DFT results

## hydroxylated α-cristobalite SiO2(101) (single silanols, 4.9 OH/nm²), Si atom (in C4H12NO3Si; bonded to H, O and N, and to O of the surface) of the adsorbed product of the step O-SiH2(NHtBu)* + O3 → O-SiH(NHtBu)(OOOH)* (earlier: SiH2(NHtBu)2 binds at O-H and loses NHtBu as tBuNH2), coverage 0.61 per nm²
r²SCAN+rVV10 results
remark: the product may have lower forms
Si-H bond distance: 1.47 Å
Si-O bond distance: 1.67 Å
Si-N bond distance: 1.74 Å
Si(adsorbate)-O(surface) bond distance: 1.61 Å
perpendicular height above the outermost heavy atom of the adsorbate-free substrate: 1.5 Å

## OH/H-terminated Si(100)-(2×1) (one of each per dimer, all OH on the same side of the dimer row), surface Si atom (bonded to H and 2 Si, and to Sn of the adsorbate; 1.6 Å below the adsorbate-free surface's top heavy atom) beside reacted SnCl4 (split into Cl3Sn (on Si) and Cl (on Si)), coverage 0.85 per nm²
r²SCAN+rVV10 results
remark: the surface is metastable, as it has a lower form; other products may be lower
Si-H bond distance: 1.50 Å
d_Si-Si: 2.34 Å
d(Si–Sn_ads): 2.59 Å